Computed values

Ca3Al2N4 (space group C2/c) (temperature: 300) was studied in PET-OMAD, anharmonic (SCPH), static frequency at 300 K, on a structure that the potential relaxed and DFT didn't, where its static-limit frequency of the softest q = 0 optical phonon at 300 K from SCPH with a machine-learned force field equals 123 1/cm.